{"formula": "Co₂Pd₅Cu", "sg": "I4/mmm", "xc": "MACE-MPA-0 (machine-learned potential)", "lowest ω_opt(Γ) (< 0 if imaginary) [cm^-1]": 41.99}
{"formula": "Nb₂GaC MAX phase", "sg": "P6₃/mmc", "case": "-1% uniaxial strain along [0001]", "xc": "HISS+SOC", "volume per atom [Å³ per atom]": 14}
{"formula": "Pb₂SnNb₃O₉", "sg": "Cmmm", "xc": "MACE-MPA-0 (machine-learned potential)", "remark": "without LO-TO splitting", "highest Γ-point phonon frequency [cm^-1]": 492}
{"formula": "Ta5V2", "sg": "R-3m", "xc": "PET-OMat-S (machine-learned potential)", "compression modulus [GPa]": 180}